Computed values

Crystal	Space group	System	Method	Remark	Surface energy [J/m²]
In3Sn	Pm-3m	(111) surface, 13.6 Å film	DFT (LDA)	doubtful: it includes the strain energy of another functional's geometry	0.5
NaC	Immm	(010) surface, 13.5 Å film	DFT-PBEsol	-	0.5
CaMgCu	P4/nmm	(100) surface, 16.9 Å film	DFT (LDA)	doubtful: it includes the strain energy of another functional's geometry	0.9
YCuSe$_2$	P3m1	(11-20) slab, 8.1 Å film	DFT-r2SCAN	-	0.6